Simulation summary

Task: estimate the PET-MAD-S 1.6 (machine-learned potential) result for Hf2Ba2N3Cl3 (P-4m2).
Answer: wavenumber of the lowest-lying optical phonon at the Brillouin zone centre (negative if imaginary) -105.5 1/cm

Q: What does DFT (PBE) give for TiGeSi (F222) (-1.5% uniaxial strain along [001])?
A: The distance from silicon to the furthest atom in its first coordination sphere is 2.856 Å and the strain averaged over the two transverse directions is 0.286 %.